* [MoO2(H3SiO4)2(OH)]⁻ dissolved in water, trigonal bipyramidal, singlet, ligand bound by 2 O, protonated at O ×6; ligand, in any protonation state: silicate: ωB97M-V/SMD//B3LYP-D4 with no outer waters lowest Wiberg bond order from Mo to the ligand's O 0.54, highest Wiberg bond order from Mo to the ligand's O 0.57, lowest Mo–oxo Wiberg bond index 1.61, maximum Mo–O(oxo) Wiberg bond index (WBI) 1.70, WBI of the Mo–O(hydroxide) bond 0.71
* [MoO(HO2)(O2)2(H2O)]⁻ dissolved in water, roughly pentagonal bipyramidal, singlet, ligand bound by 5 O, protonated at O; ligand, in any protonation state: peroxide: ωB97M-V/SMD//B3LYP-D4 with no outer waters lowest Wiberg bond order from Mo to the ligand's O 0.59, highest Wiberg bond order from Mo to the ligand's O 0.70, Wiberg bond index between molybdenum and the oxo oxygen 1.80, Wiberg bond index between molybdenum and the aqua ligand 0.12